* Mn2FePdNi12 (space group Pmmm): DFT-LDA net magnetization 0.97 Bohr magnetons per atom
* WRe2SnTe8 (space group Pm), at a pressure of 6 GPa: PBE+D3(BJ) atomic volume 22.9 A^3/atom
* Ba3SrZr2O8 (space group Amm2), [001] axis strained uniaxially by -1.5%: GGA-PBEsol E(ε) − E(0) 2.240 meV/atom, σ (uniaxial, tension positive) -2.786 GPa
* Ti3TaCo12 (space group R-3m): EAM (force field) elastic constant C44 52.72 GPa